Computed values

Within HISS, Hf3ZrMn2GaSb2 (Amm2) (remark: not the ground state; doubtful: it relaxed to a cell whose proportions differ from the given one's by over 8%) is found to have a net moment of 0.79 μB/atom.

Within GAM, the CoPt8 (110) surface (I4/mmm, #139) (17.5 Å thick layer) is found to have a net moment of 0.59 μB/atom.

Within r²SCAN, the (10-10) surface of Li3CeSb2 (P-3m1) (7.9 Å film) is found to have a net moment of 0.17 μB/atom.

Within PBEsol, FeCuPd8Pt (Cm, #8) is found to have a net moment of 0.46 μB/atom.